Computed values

| Compound | Symmetry | System | Theory | Remark | Lowest stable defect charge state [e] |
|---|---|---|---|---|---|
| fluorite calcium fluoride | - | C at an interstitial site (Cᵢ) | r2SCAN with HSE06 band edges | a lower state may be missing | -3 |
| monoclinic Al7 B1 N8 | Cm | Zn atom occupying an Al lattice site (ZnAl), an ordered alloy, on the 4b site with 4 N neighbours at a mean 1.90 Å | r2SCAN with HSE06 band edges | a further charge may be stable; this method missed its lab check | -1 |
| alpha-Si3N4 | P31c | interstitial Au | r2SCAN with HSE06 band edges | a lower state may be missing; a charge may not be stable; a further charge may be stable; the carriers may be the host's own | -5 |
| silicon (Si) | - | substitutional Cu dopant (CuSi) | r2SCAN with HSE06 band edges | a charge may not be stable; a further charge may be stable; this method missed its lab check | -2 |
| gallium(III) arsenide (GaAs) | - | Ca atom occupying a Ga lattice site (CaGa) | r2SCAN with HSE06 band edges | a lower state may be missing; this method missed its lab check | -1 |
| triclinic HZO (HfZrO₄) | P-1 | H atom occupying an O lattice site (HO), an ordered alloy, on the 2i site with 1 Hf + 2 Zr + 1 O neighbours at a mean 2.20 Å | DFT-HSE06 | the carriers may be the host's own; a charge may not be stable; a further charge may be stable; this method missed its lab check | -1 |
| monoclinic Al7 N8 Sc1 | Cm | C atom occupying a N lattice site (CN), an ordered alloy, on the 4b site with 3 Al + 1 Sc neighbours at a mean 1.91 Å | DFT-HSE06 | a further charge may be stable; not checked against measurements | -1 |
| zinc-blende GeSi | F-43m | Fe on Ge's site | r2SCAN with HSE06 band edges | a further charge may be stable; a charge may not be stable; this method missed its lab check | -2 |